Computed values

CsScCrCl6 (space group C2) | r2SCAN+U+rVV10 shifted to the HSE06 gap | energy at which direct absorption first reaches 1 per micrometre: 3.32 eV | calculated energy difference ΔE (absorption onset minus band gap): 0.05 eV | energy at which direct absorption first reaches 10 per micrometre: 6.03 eV | optical absorption coefficient for vertical transitions at a wavelength of 589 nm: 0.00 per μm | ideal solar cell efficiency for a 0.5 μm thick absorber with direct absorption only: 0.6 %
Sn4Sb3Se (space group Cmmm) | r2SCAN+rVV10 (remark: metallic, and in good metals electrons carry most of the heat) | ratio of bulk to shear moduli (K/G): 2.05 | longitudinal speed of sound: 3.79 km/s | sound velocity vT (shear mode): 2.06 km/s | mean sound speed: 2.30 km/s | Debye temperature θD: 226 K | lower limit of lattice thermal conductivity: 0.48 W/mK
AgNiF3 (space group Pnma) | r2SCAN+U | calculated band gap Eg: 2.40 eV
SnBr4 (space group P21/c) | r2SCAN+rVV10 | energy above the hull (EAH): 0.0 meV/atom | cohesive energy of the solid: 2.62 eV per atom | theoretical density: 4.11 g/cm^3 | DFT+SOC formation energy: -0.741 eV per atom [observed: cohesive energy = 2.28 eV per atom (heats of formation), density = 3.7 g/cm³ (298 K), formation enthalpy = -377.4 kJ/mol (298 K)]
Li6Eu2P5 (space group I4/mmm) | r²SCAN | average QTAIM charge of Li: 0.85 e | average QTAIM charge of Eu: 1.44 e | average QTAIM charge of P: -1.60 e
Mn2ScInO6 (space group R3) | r2SCAN+U | first-order pressure coefficient of the electronic gap: -19.2 meV/GPa | calculated hydrostatic deformation potential of the gap (dE_g/dlnV): 3.28 eV | calculated V(∂Eg^dir/∂V): 3.15 eV | relative change in magnetic moment per unit volumetric strain, (dM/M)/(dV/V): 0.19 | K: 171 GPa
Mn2O(PO4) (space group C2/c) | r2SCAN+U | VB1–VB2 splitting in the spin channel of the VBM: 0.00 eV
Ag2Ga6Al (space group P-6m2) | r²SCAN | free-carrier plasma energy without interband screening: 9.38 eV | minimum Drude plasma frequency over polarization directions: 9.10 eV | ħω of the lowest plasmon: 13.21 eV | plasmonic figure of merit −ε′/ε″ at 633 nm: 2.6 | solar energy absorption of an opaque layer: 8 % | visible light transmission (VLT) through a 10 nm film: 10 %
Ge2SiAs3 (space group C2/m) | r2SCAN+rVV10 | effective electron mass at 23° to the ab-plane normal: 0.28 mₑ | electron effective mass along the b axis: 0.36 mₑ | electron effective mass at 4° from [10−1]: 0.97 mₑ
V5Mo2Rh (space group I4/mmm) | r²SCAN | D(EF): 0.54 per eV per atom
LaPdAuSn2 (space group I-4m2) | r²SCAN | average QTAIM charge of La: 1.59 e | average QTAIM charge of Pd: -0.73 e | average QTAIM charge of Au: -0.94 e | average QTAIM charge of Sn: 0.04 e
perovskite CaTcO3 | r²SCAN | average QTAIM charge of Ca: 1.60 e | average QTAIM charge of Tc: 2.09 e | average QTAIM charge of O: -1.23 e